AgCu₂AlO₄ (I4̄2m, No. 121) was studied in rVV10, where its density of states within about 0.2 eV of the Fermi level equals 0.316 states/eV per atom, its spin polarisation near the Fermi level equals -32.09 % and its largest spin moment on one atom equals 0.593 μB.
Within AM05, Ga₃Al₂N₂As₃ (R3m, No. 160) (in the unit cell of Ga₃Al₂N₂P₃) is found to have a density of states within about 0.2 eV of the Fermi level of 0.093 states/eV per atom.
Bi2Te3-type In₂Te₃ (R3̄m, No. 166) (under uniaxial strain of +4.5% in the [112̄0] direction, other dimensions fixed) was studied in optB88-vdW (remark: doubtful: the result may owe much to the strain of another method's geometry), where its density of states within about 0.2 eV of the Fermi level equals 0.321 states/eV per atom.
TiNi₅ (Cmmm, No. 65) (under uniaxial strain of -1% in the [001] direction) was studied in DFT-LDA, where its density of states within about 0.2 eV of the Fermi level equals 0.987 states/eV per atom, its energy relative to the unstrained cell equals 0.590 meV/atom and its uniaxial stress, positive in tension equals -1.703 GPa.
Ca2CdIn (P4/mmm) was studied in r2SCAN-L, where its density of states within about 0.2 eV of the Fermi level equals 0.548 states/eV per atom and its mean Fermi velocity equals 6.015 10⁵ m/s.
Pd₂In₃ (P3̄m1, No. 164) was studied in DFT (PBEsol), where its density of states within about 0.2 eV of the Fermi level equals 0.286 states/eV per atom.
Nb₂V₃Al (R3̄m, No. 166) was studied in r2SCAN-L, where its density of states within about 0.2 eV of the Fermi level equals 1.071 states/eV per atom.
V₃NbC₂N₂ (Pmm2, No. 25) was studied in LAK, where its density of states within about 0.2 eV of the Fermi level equals 0.350 states/eV per atom, its spin polarisation near the Fermi level equals 2.79 % and its largest spin moment on one atom equals 0.707 μB.
BaRhAg₂ (R3m, No. 160) was studied in DFT (PBEsol), where its density of states within about 0.2 eV of the Fermi level equals 0.469 states/eV per atom, its mean Fermi velocity equals 5.746 10⁵ m/s, its shear modulus (Hill average) equals 18.64 GPa, its Young's modulus (Hill average) equals 49.94 GPa, its elastic constant C11 equals 126.5 GPa and its elastic constant C12 equals 44.65 GPa.
Within DFT (PBEsol), Pd₄S (P4̄2₁c, No. 114) (under uniaxial strain of +3.6% in the [100] direction, other dimensions fixed) is found to have a density of states within about 0.2 eV of the Fermi level of 0.549 states/eV per atom, an energy relative to the unstrained cell of 14.05 meV/atom and a uniaxial stress, positive in tension of 8.142 GPa.
Within r2SCAN meta-GGA, PdPtAgGa (I4/mmm) (+1% biaxial strain in the (001) plane) is found to have a density of states within about 0.2 eV of the Fermi level of 0.274 states/eV per atom, an energy relative to the unstrained cell of 1.555 meV/atom and a mean in-plane stress, positive in tension of 1.511 GPa.
BaGeO (R3̄m, No. 166) (in the unit cell of BaGeF) was studied in vdW-DF2, where its density of states within about 0.2 eV of the Fermi level equals 0.428 states/eV per atom.
Cu₄Ni (C2/m, No. 12) was studied in DFT (PBEsol) (remark: doubtful: it relaxed to a cell whose proportions differ from the given one's by over 8%), where its density of states within about 0.2 eV of the Fermi level equals 0.433 states/eV per atom, its Drude plasma energy (mean over directions) equals 6.614 eV, its Drude plasma energy (in the basal plane) equals 6.681 eV, its Drude plasma energy (along c) equals 6.476 eV, its resistivity times mean free path, ρλ (mean over directions) equals 7.630 10⁻¹⁶ Ω m² and its resistivity times mean free path, ρλ (in the basal plane) equals 7.510 10⁻¹⁶ Ω m².
BaAg₅ (F4̄3m, No. 216) was studied in DFT (PBEsol), where its density of states within about 0.2 eV of the Fermi level equals 0.602 states/eV per atom.
NbMo₃ (Fm3̄m, No. 225) was studied in r2SCAN+SOC, where its density of states within about 0.2 eV of the Fermi level equals 0.509 states/eV per atom and its mean Fermi velocity equals 7.031 10⁵ m/s.
Within r2SCAN meta-GGA, NbCoP (P6̄2m, No. 189) is found to have a density of states within about 0.2 eV of the Fermi level of 0.699 states/eV per atom.
TiS (P6̄m2, No. 187) (under +1.5% shear between [11̄00] and [0001]) was studied in r2SCAN-L, where its density of states within about 0.2 eV of the Fermi level equals 0.180 states/eV per atom, its mean Fermi velocity equals 2.224 10⁵ m/s, its energy relative to the unstrained cell equals 1.444 meV/atom and its shear stress equals 2.070 GPa.
Within rev-vdW-DF2, AuGa (P2₁/m, No. 11) (in the unit cell of AuSn) is found to have a density of states within about 0.2 eV of the Fermi level of 0.343 states/eV per atom and a mean Fermi velocity of 9.082 10⁵ m/s.
Within r2SCAN meta-GGA, YScCu (P4/nmm, No. 129) is found to have a density of states within about 0.2 eV of the Fermi level of 1.183 states/eV per atom.
Within r2SCAN+rVV10, ScHfN₂ (P6₃/mmc, No. 194) is found to have a density of states within about 0.2 eV of the Fermi level of 0.274 states/eV per atom.
Within DFT (PBEsol), NiBi₂ (C2/m, No. 12) is found to have a density of states within about 0.2 eV of the Fermi level of 0.454 states/eV per atom.
Zr₂VC₃ (I4/mmm, No. 139) (in the unit cell of Zr₂TiC₃) was studied in DFT (PBEsol), where its density of states within about 0.2 eV of the Fermi level equals 0.411 states/eV per atom, its Drude plasma energy (mean over directions) equals 4.186 eV, its Drude plasma energy (in the basal plane) equals 4.015 eV, its Drude plasma energy (along c) equals 4.511 eV, its resistivity times mean free path, ρλ (mean over directions) equals 12.81 10⁻¹⁶ Ω m² and its resistivity times mean free path, ρλ (in the basal plane) equals 13.30 10⁻¹⁶ Ω m².
Cu2GeS3 (Imm2) (-1.2% uniaxial strain along [001]) was studied in DFT-LDA, where its density of states within about 0.2 eV of the Fermi level equals 0.095 states/eV per atom, its energy relative to the unstrained cell equals 0.500 meV/atom and its uniaxial stress, positive in tension equals -0.736 GPa.
Within rSCAN, RhB₂ (Pmmn, No. 59) is found to have a density of states within about 0.2 eV of the Fermi level of 0.454 states/eV per atom.